Simulation summary

Formula & Case & Method & Remark & Result \\
\hline
α-cristobalite SiO2(101) with 4.9 single silanols per nm² & reaction O-W(NtBu)2(NMe2)* + OH → O-W(NtBu)2(OH)* + NMe2 (ligand's substitution by a radical; following O-H* + W(NtBu)2(NMe2)2 → O-W(NtBu)2(NMe2)* + HNMe2; the grafted W is bonded to one O of the surface), 1.63 nm² cell & rev-vdW-DF2//r2SCAN+rVV10 & not checked against measurements; the surface has already gained unpaired spins & E$_{ads}$ before reaction (negative = bound) -1.87 eV \\
hydrogen-terminated germanium (110) with one Ge-H bond per top-layer atom & etch step (*Ge)(*GeH)2Ge(CH3) + HF(g) → (*Ge)(*GeH)GeF(CH3) + *GeH2 (HF breaking the Ge-Ge chain bond), 1.36 nm² cell & RPBE//r2SCAN+rVV10 & not checked against measurements & adsorption energy E$_{ads}$ before reaction (negative = exothermic) -0.03 eV; energy of the product state with respect to the non-interacting reactants 1.26 eV \\
fluorine-terminated silicon (110) with one Si-F bond per top-layer atom & etch step (*Si)SiF3 + H2O(g) → *SiH + SiF3(OH)(g) (H2O breaking the last Si-Si back bond; once the site has reacted with 2 F2), 1.25 nm² cell & HSE06-D3(BJ)//r2SCAN+rVV10 with a CCSD(T) cluster correction & not checked against measurements & adsorption energy E$_{ads}$ before reaction (negative = exothermic) -0.21 eV \\
Si$_{3}$N$_{4}$ (amorphous, surface F: 4.3 nm⁻², surface NH: 4.3 nm⁻²) & etch step F2(g) → F (on a further H) + F (on a further N), with the surface's N-H parted, which frees HF (the first reaction of F2 near the Si-N back bond of (*N)3SiF), near the site: one N that starts bonded to Si at 1.74, Si at 1.77 and Si at 1.79 Å, 1.16 nm² cell & rev-vdW-DF2//r2SCAN+rVV10 & not checked against measurements; one patch of a glass that a learned potential made; one site of one small amorphous model; the surface is metastable, as it has a lower form & adsorption energy E$_{ads}$ before reaction (negative = exothermic) -0.37 eV \\
surface site with coordination number 5 on α-AlF$_{3}$(01-12) & ligand transfer F* + Hacac → acac* + HF, which hands acac to a top Al atom (originally bonded to 5 F), 1.92 nm² cell & r2SCAN+rVV10 & not checked against measurements & E$_{ads}$ before reaction (negative = bound) -2.41 eV; ΔE$_{r}$ from isolated reactants to desorbed products -1.24 eV \\
OH- and H-covered (10-10) face of GaN (one OH on each topmost gallium, one H on each topmost nitrogen) & etch step *NH + HF(g) → F (on 1 Ga) + *NH-H (HF splitting its H-F bond), 0.99 nm² cell & RPBE//r2SCAN+rVV10 & not checked against measurements & adsorption energy E$_{ads}$ before reaction (negative = exothermic) -0.43 eV; energy of the product state with respect to the non-interacting reactants 1.36 eV \\
hydroxylated rutile SnO2(110), with 4.7 terminal OH and 4.7 bridging OH per nm² & reaction O-H* + InMe3 → O-InMe2* + CH4 (first ligand exchange), 1.29 nm² cell & rev-vdW-DF2//r2SCAN+rVV10 & not checked against measurements; sensitive to the slab's thickness & E$_{ads}$ before reaction (negative = bound) -0.68 eV \\
(01-12) GaF$_{3}$ at the fivefold site & ligand transfer F* + SiCl4 → Cl* + SiFCl3, which hands Cl to a top Ga atom (originally bonded to 5 F; already with 1 Cl in place of as many F), 2.01 nm² cell & ωB97M-V//r2SCAN+rVV10 & not checked against measurements & E$_{ads}$ before reaction (negative = bound) -0.59 eV \\
hydroxyl-covered α-Al$_{2}$O$_{3}$(0001) surface bearing 15.3 bridging OH groups nm⁻² & reaction O-AlMe(OiPr)* + O3 → O-AlMe(OCMe2-OOOH)* (oxidant's insertion; following O-H* + AlMe2(OiPr) → O-AlMe(OiPr)* + CH4; the grafted Al is bonded to one O and one OH of the surface), 1.37 nm² cell & r2SCAN+rVV10 & not checked against measurements; an electron probably moves on adsorption; its electronic state is in doubt; the surface has already gained unpaired spins & E$_{ads}$ before reaction (negative = bound) -1.39 eV \\
hydroxylated monoclinic HfO$_{2}$(-111) with 2.3 terminal and 2.3 bridging OH/nm² & reaction O-H* + Mn(iPr-amd)2 → O-Mn(iPr-amd)* + HiPr-amd (first ligand exchange; iPr-amd = N,N'-diisopropylacetamidinato), 1.31 nm² cell & rev-vdW-DF2//r2SCAN+rVV10 & not checked against measurements & E$_{ads}$ before reaction (negative = bound) -1.45 eV; reaction energy after desorption of the gaseous product, relative to the separated reactants -0.86 eV; E$_{rxn}$ at the most stable site found (separated products vs. separated reactants) -0.88 eV; energy of the adsorbed products relative to the separated reactants, before desorption -1.64 eV; E$_{des}$ of the gaseous product 0.78 eV \\
hydroxylated m-ZrO$_{2}$(-111) with 4.5 bridging OH per nm² & reaction O-H* + HfCp(NMe2)3 → O-Hf(C5H5)(NMe2)2* + HNMe2 (first ligand exchange), 1.33 nm² cell & RPBE//r2SCAN+rVV10 & not checked against measurements; includes a rearrangement of the surface & adsorption energy E$_{ads}$ of the reactant (negative = exothermic) 1.22 eV \\